Simulation summary

Ac4Ga2AsN5 (C2/c) by HSE → theoretical band gap 1.62 eV
monoclinic Ag2In6Ga2As7Te3 (C2) by r²SCAN → volume 28.6 Å³/atom
tetragonal Ta5Ni21Pt5Te10 (I4) by r²SCAN → volume 17.1 Å³/atom
triclinic Cu12Hg5BeSn6Se18S6 (P1) by r²SCANh → formation energy -0.41 eV/atom
tetragonal Cu4Si5O12 (I-4) by HSE → net magnetic moment 0.00 μB/atom
tetragonal KBa3Sn2TaO10 (I4mm) by r²SCAN → theoretical band gap 2.18 eV
triclinic Sc17TaMo2TcO36 (P1) by r²SCAN (remark: the magnetic order is undecided) → net magnetic moment 0.05 μB/atom
SrTa2O6 (P-31m), O vacancy by r²SCAN, against HSE06's band edges → O vacancy's donor level below the conduction-band bottom 1.87 eV, defect's acceptor level, above the valence-band top 5.12 eV, defect's deepest level, from the nearer band edge 2.01 eV
monoclinic Ta4MoS10 (Cm) by r²SCAN+rVV10 → formation energy -1.17 eV/atom
In3Al3SiS8 (P-1) by HSE → theoretical band gap 2.42 eV
rhombohedral MgSnTe2 (R-3m) by r²SCAN+rVV10 → density 5.67 g/cm³, energy above competing phases 54 meV/atom, cohesive energy 3.18 eV/atom, states at Fermi level 0.02 per eV per atom
zircon-type YAsO4 (I41/amd) by r²SCAN → shear modulus 60 GPa, Young's modulus 157 GPa